Rh(hfac)(CO)2 adsorbed on Rh(211), hfac: hexafluoroacetylacetonate; RPBE//rev-vdW-DF2 (remark: the same calculation in rev-vdW-DF2 missed its lab check on binding energies); harmonic free energy of adsorption at 10 Pa and 200 °C: -0.02 eV; harmonic free energy of adsorption at 10 Pa and 300 °C: 0.27 eV; harmonic free energy of adsorption at 10 Pa and 400 °C: 0.55 eV
CoSi2/Al0.67Sc0.33N/CoSi2 stack in short circuit ((0001)-oriented wurtzite film, Si-terminated (111) electrodes), 8 cation planes thick, ordered alloy with zigzag chains of the rarer cation, fluorite-type CoSi2 strained to fit the film, abrupt single-domain model; r2SCAN+rVV10 (remark: not checked against measurements; an electrode reconstructed); P_z(mid-film structure) − P_z(layered hexagonal) at zero field: 107.2 μC cm⁻²; electric displacement D at the film center: 107.7 μC cm⁻²; out-of-plane lattice strain in the center of the film relative to bulk under the same in-plane strain: 0.2 %